{"compound": "clean (111) surface of copper", "system": "surface Cu atom (bonded to 9 Cu, and to Al of the adsorbate; level with the adsorbate-free surface's top heavy atom; one of 3 alike) beside intact adsorbed Al2Cl6, at a coverage of 1.14/nm²", "method": "r²SCAN ΔSCF on r²SCAN+rVV10 geometries", "remark": "its lab check passed, but had no case like this; partly dissociated, with a bond stretched by over 18%; at best metastable, as a reacted form is lower", "Cu 2p3/2 binding energy (referenced to the Fermi level, calibrated to one measured line) [eV]": 932.79, "E_B(Cu 2p3/2) − E_B(substrate Cu 2p3/2) [eV]": -0.01, "initial-state contribution to the Cu 2p3/2 core-level shift relative to the substrate peak [eV]": -0.03, "final-state contribution to the Cu 2p3/2 core-level shift relative to the substrate peak [eV]": 0.02}
{"compound": "the reaction Ru(dmbd)(CO)3* → Ru(CH3C(CH)C(CH2)CH3)(CO)3* + H* on Ru(10-15)", "system": "dmbd: 2,3-dimethylbutadiene", "method": "harmonic transition-state theory on optB88-vdW//rev-vdW-DF2", "remark": "the same calculation in rev-vdW-DF2 missed its lab check on barriers; it probably has a faster way to split", "log10(k_f/s⁻¹) at 200 °C": 7.9, "log10(k_f/s⁻¹) at 300 °C": 8.8, "log10(k_f/s⁻¹) at 400 °C": 9.5, "log10 of the reverse rate coefficient in s⁻¹ per surface site at 300 °C, for unit coverages of the reacting species": 0.7}
{"compound": "amorphous In-Ga-O with In:Ga = 2:1", "system": "O atom (of a hydroxyl; neighbours Ga at 1.93 Å (which has 5 O), In at 2.21 Å (6 O), Ga at 2.34 Å (5 O); H at 0.983 Å; 0.98 Å from the defect) at interstitial H (charge +1; as a hydroxyl; nearest metals Ga at 2.4 Å, In at 2.6 Å, Ga at 2.8 Å, Ga at 2.9 Å and In at 3.0 Å), broadening of 1 eV, energy axis shifted so the ZnO peak matches experiment", "method": "r²SCAN with a full core hole", "remark": "not checked against measurements; a learned potential made the glass", "oxygen K-edge photoabsorption cross section at peak 1 of 2 [Mb]": 1.11, "O K-edge XAS intensity at the top of peak 2 of 2 (as a cross section) [Mb]": 1.18}
{"compound": "amorphous In-Zn-O with In:Zn = 1:3", "system": "In atom (bonded to 5 O; 2.45 Å from the defect) at an O vacancy (charge +2; the missing O was bonded to 2 In and 1 Zn; nearest metals In at 2.4 Å, In at 2.4 Å, Zn at 2.7 Å, Zn at 3.0 Å and Zn at 3.4 Å)", "method": "LAK on r²SCAN geometries", "remark": "such values missed their lab check, which had only other elements; a learned potential made the glass; the sign means little, as η is near 1", "C_Q(¹¹⁵In) [MHz]": 218}
{"compound": "beta-silicon nitride", "system": "mercury at the silicon position, charge 0, spin 1, about Cs symmetry, nucleus: Si with 4 N at 1.71 to 1.74 Å, 4.19 Å from the atom with the most spin, mean of 2 alike", "method": "DD-PBE0 on HSE06 geometries", "remark": "the isotropic part lacks core polarization", "Si-29 contact hyperfine constant [MHz]": 12.0, "²⁹Si anisotropic HFCC A_aniso (A∥ = A_iso + 2A_aniso) [MHz]": -0.31}
{"compound": "second transition state in the aqueous oxidation of the Si-H bond of Si-H on the dimer of a nine-atom cage cut from Si(100) and capped with H (a cluster model of silicon) by ClO⁻", "system": "3 further explicit waters, etchant at 1 mol/L, multistep oxidation; at this point: H-O forms, Si-H breaks and O-Cl breaks", "method": "B3LYP-D4/C-PCM", "Si–H(leaving group) distance [angstrom]": 1.568, "imaginary-mode frequency ν_i (magnitude) [cm^-1]": 422}
{"compound": "cubic BN (F-43m) with a 3.12% S fraction on the N sublattice (2.7×10²¹ cm⁻³)", "system": "neutral dopants in a periodic supercell, undoped r2SCAN lattice parameters, without SOC", "method": "HSE06 on r²SCAN geometries", "remark": "this method missed its lab check", "computed change in E_g on adding as many electrons to the undoped host in jellium [eV]": -0.117, "optical mass m_opt with the donors replaced by host atoms and jellium at the same free-electron count [m0]": 0.420, "unscreened plasma frequency of the undoped host with the same number of electrons in a jellium background [eV]": 2.95}
{"compound": "fluorinated α-phase Al2O3(0001) with 15.3 F per square nanometre", "system": "reaction Al(SCH3)3* → Al vacancy + Al(SCH3)3(g) at a top Al atom (originally bonded to 3 O and 3 F), surface area of 1.37 nm² per cell", "method": "HSE06-D3(BJ)//r²SCAN+rVV10", "remark": "not checked against measurements", "desorption energy (E_des) of the etch product [eV]": 1.66}
{"compound": "amorphous Ga-Zn-O with Ga:Zn = 1:2", "system": "O atom (bonded to 3 Ga; 3.01 Å from the defect) at an O vacancy (charge 0; the missing O was bonded to 1 Ga and 2 Zn; nearest metals Zn at 1.3 Å, Ga at 1.6 Å, Zn at 1.7 Å, Zn at 3.4 Å and Ga at 3.5 Å)", "method": "DFT (r2SCAN)", "remark": "such values missed their lab check; a learned potential made the glass", "nuclear quadrupole coupling constant C_Q of ¹⁷O [MHz]": 5.82, "quadrupolar asymmetry": 0.32}
{"compound": "adsorbate-free RuAl(110)", "system": "ordered monolayer of the phosphonic acid C4H11O3P (R-PO(OH)2 → RPO3H* + ½ H2, R = butyl)", "method": "rev-vdW-DF2", "remark": "this kind of calculation missed its lab check; r2SCAN+rVV10's magnetism here may be an artefact", "coverage Γ with the lowest energy per adsorbed molecule (3.19 or 3.99) [molecules/nm²]": 3.19}
{"compound": "single interstitial W atom in a-TiB2", "system": "geometry-optimized from the largest cavities, site average", "method": "RPBE on r²SCAN geometries", "remark": "the same calculation in r2SCAN missed its lab check; a learned potential made the glass; the glass settled further at some sites; single hops understate the barrier to diffusion", "minimum migration energy for one hop [eV]": 2.39}
{"compound": "amorphous In-Ga-O with In:Ga = 1:2", "system": "O atom (neighbours Ga at 1.83 Å (which has 4 O), Ga at 1.86 Å (4 O), In at 2.17 Å (5 O); 2.64 Å from the defect) at an O vacancy (charge 0; the missing O was bonded to 2 In and 2 Ga; nearest metals Ga at 1.5 Å, In at 1.8 Å, In at 2.2 Å, Ga at 2.5 Å and Ga at 3.7 Å), broadening of 1 eV, energy axis shifted so the ZnO peak matches experiment", "method": "LAK with a full core hole on r²SCAN geometries", "remark": "not checked against measurements; a learned potential made the glass", "oxygen K-edge photoabsorption cross section at peak 1 of 3 [Mb]": 1.04, "O K-edge XAS intensity at the top of peak 2 of 3 (as a cross section) [Mb]": 1.16, "oxygen K-edge X-ray absorption cross section at peak 3 of 3 [Mb]": 0.56}